| compound | space group | system | method | remark | isotropic ¹²¹Sb hyperfine coupling a [MHz] | axial ¹²¹Sb hyperfine coupling b (A∥ = a + 2b) [MHz] |
|---|---|---|---|---|---|---|
| β-Si3N4 | P63/m | Sb on Si's site, charge 0, spin 1/2, about Cs symmetry, nucleus: Sb with 4 N at 1.99 to 2.03 Å, part of the defect and with the most spin | DD-PBE0 on HSE06 geometries | this charge is never the stable one; the isotropic part lacks core polarization | 9929 | 133 |